Calculated properties

At the r²SCAN level, an O vacancy holding one H in amorphous InGaZnO4 (charge 0, with H bonded to Ga at 1.63 Å, Zn at 1.77 Å, and 2.70 Å from the nearest O) (remark: a learned potential made the glass) shows a q_Bader(H) of -0.43 e.
According to r²SCAN, H interstitial in an amorphous In-Zn mixed oxide (In:Zn = 1:5 by moles of metal) (H bound to a pair of Zn atoms at distances of 1.74 and 2.23 Å, q = 0, no O closer to H than the one at 2.25 Å) (remark: a learned potential made the glass) has a q_Bader(H) of -0.15 e.
According to r²SCAN, H interstitial in an amorphous Ga-Zn mixed oxide (Ga:Zn = 1:2 by moles of metal) (q = 0, d(H–Zn) = 1.74, 1.83, 1.87 Å, shortest d(H–O) = 2.28 Å) (remark: a learned potential made the glass) has a q_Bader(H) of -0.26 e.
At the r²SCAN level, interstitial H in W [Im-3m] (most stable site, H next to 4 W) shows a net Bader charge of hydrogen of -0.56 e and a QTAIM atomic basin volume of H of 3.3 Å³.
At the r²SCAN level, an additional H atom in a-Ta36Si14N50 (in one cell, at the highest saddle of the easiest endless path, with nearby atoms Si 1.56, Ta 1.81, Ta 1.84 Å away) (remark: a learned potential made the glass) shows a Bader effective charge of H of -0.80 e, an approximate partial atomic volume of hydrogen of 5.8 Å³ and a maximum atomic displacement in the host (occurring for Si) of 0.21 angstrom.
At the r2SCAN (VASP) level, interstitial H at the extrinsic stacking fault on (111) in Ge [Fd-3m] (charge +1) shows a Bader charge of H at the lowest-energy site in or adjacent to the fault of -0.4 e, a distance from H to its nearest Ge neighbor at the most energetically favorable site within or next to the fault of 1.668 angstrom, a net atomic charge of H from Bader analysis, far from the fault of -0.4 e and a distance from H to its nearest Ge neighbor in the bulk-like region far from the fault of 1.662 angstrom.
According to r²SCAN, interstitial H in amorphous In-Zn oxide (In:Zn = 1:3) (charge 0, with H bonded to Zn at 1.73 Å, Zn at 2.13 Å, and 2.12 Å from the nearest O) (remark: a learned potential made the glass) has a q_Bader(H) of -0.13 e.
At the r²SCAN level, H interstitial in an amorphous In-Ga mixed oxide (In:Ga = 1:5 by moles of metal) (0 charge state, H–Ga bond length 2.18 Å, shortest H···O distance 2.46 Å) (remark: a learned potential made the glass) shows a q_Bader(H) of 0.00 e.
According to r²SCAN, an O vacancy holding one H in amorphous In-Ga-Zn oxide (In:Ga:Zn = 1:2:1) (charge 0, with H bonded to Zn at 1.71 Å, In at 1.98 Å, and 2.72 Å from the nearest O) (remark: a learned potential made the glass) has a q_Bader(H) of -0.42 e.
At the r²SCAN level, interstitial hydrogen in hafnium [P63/mmc] (alternative low-energy site, H coordinated by 6 Hf, 2.23 Å from the nearest ideal Hf position) shows a net Bader charge of hydrogen of -0.71 e and a QTAIM atomic basin volume of H of 5.9 Å³.
At the r²SCAN level, H migration by the interstitial mechanism in W2C [P-31m] (at the highest saddle for diffusion within the (001) plane, H next to 3 W and 1 C) shows a net Bader charge of hydrogen of -0.47 e and a QTAIM atomic basin volume of H of 3.7 Å³.
According to r²SCAN, hydrogen hopping between interstitial positions in Ni2Al3 [P-3m1] (highest saddle point for diffusion in the (001) plane, H coordinated by 3 Ni and 2 Al) has a net Bader charge of hydrogen of -0.70 e and a QTAIM atomic basin volume of H of 5.1 Å³.
At the r²SCAN level, H trapped at a vacancy in Ru [P63/mmc] (H next to 3 Ru) shows a net Bader charge of hydrogen of -0.16 e and a QTAIM atomic basin volume of H of 4.0 Å³.
According to r²SCAN, hydrogen hopping between interstitial positions in titanium monosilicide [Pnma] (highest saddle point on the [010] migration path, H adjacent to 1 Si and 2 Ti) has a net Bader charge of hydrogen of -0.71 e and a QTAIM atomic basin volume of H of 5.1 Å³.
According to r²SCAN, an O vacancy holding one H in amorphous In-Zn oxide (In:Zn = 5:1) (q = 0, d(H–In) = 1.82, 2.24, 2.26 Å, shortest d(H–O) = 2.27 Å) (remark: a learned potential made the glass) has a q_Bader(H) of -0.44 e.
At the r²SCAN level, interstitial H in amorphous In-Ga-Zn-O with an In:Ga:Zn atomic ratio of 3:1:1 (one H–In bond (1.91 Å) and one H–Ga bond (1.95 Å), first O neighbour of H at 1.99 Å, defect in the 0 charge state) (remark: a learned potential made the glass) shows a q_Bader(H) of -0.20 e.
At the r²SCAN level, H interstitial in an amorphous Ga-Zn mixed oxide (Ga:Zn = 1:1 by moles of metal) (q = 0, d(H–Zn) = 1.79, 1.90, 2.21 Å, shortest d(H–O) = 2.42 Å) (remark: a learned potential made the glass) shows a q_Bader(H) of -0.22 e.
According to r²SCAN, H trapped at a vacancy of Ti in TiSi2 [Cmcm] (H next to 2 Si and 2 Ti) has a net Bader charge of hydrogen of -0.53 e and a QTAIM atomic basin volume of H of 5.0 Å³.
According to r²SCAN, H at a vacancy trap on the Al sublattice of Ti2AlN [P63/mmc] (H coordinated by 3 Ti) has a net Bader charge of hydrogen of -0.64 e and a QTAIM atomic basin volume of H of 7.5 Å³.
At the r²SCAN level, one hydrogen atom captured by a single vacancy in palladium [Fm-3m] (H coordinated by 3 Pd) (remark: run without spin, though r2SCAN would give the crystal moments) shows a net Bader charge of hydrogen of -0.03 e and a QTAIM atomic basin volume of H of 3.9 Å³.
At the r²SCAN level, an O vacancy holding one H in amorphous In-Ga oxide (In:Ga = 2:1) (charge state 0, H–Ga bond 1.83 Å, H–In bonds 2.03 and 2.43 Å, shortest H–O distance 2.47 Å) (remark: a learned potential made the glass) shows a q_Bader(H) of -0.51 e.
At the r2SCAN (VASP) level, an interstitial hydrogen atom at a (110)-oriented antiphase boundary in gallium phosphide [F-43m] (after shear displacement parallel to the boundary plane, starting from the ideal structure, defect charge q = +1) shows a Bader charge of H at the lowest-energy site in the fault of -0.4 e, a closest hydrogen–gallium contact at the energetically preferred site inside the fault of 1.642 angstrom, a net atomic charge of H from Bader analysis, far from the fault of -0.5 e and a distance from H to its nearest P neighbor in the bulk-like region far from the fault of 1.421 angstrom.
At the r²SCAN level, interstitial H in amorphous In-Ga-Zn-O with an In:Ga:Zn atomic ratio of 1:1:2 (H bound to a pair of Zn atoms at distances of 1.80 and 1.83 Å, q = 0, no O closer to H than the one at 2.32 Å) (remark: a learned potential made the glass) shows a q_Bader(H) of -0.18 e.
According to r²SCAN, H at a vacancy trap on the Ru sublattice of ruthenium aluminide [Pm-3m] (H coordinated by 1 Ru) has a net Bader charge of hydrogen of -0.44 e and a QTAIM atomic basin volume of H of 5.8 Å³.